Crystal; System; Method; Remark; Shortest bond length Al-O [Å]; Longest bond length Al-O [Å]; Bond length Al-O (to the adsorbate) [Å]
bare α-Al2O3(0001); "surface Al atom (bonded to 3 O, and to O of the adsorbate; 0.2 Å above the adsorbate-free surface's top heavy atom) beside intact adsorbed acetylacetone (enol), coverage 0.73 per nm²"; r²SCAN+rVV10; at best metastable, as a reacted form is lower; 1.70; 1.71; 2.15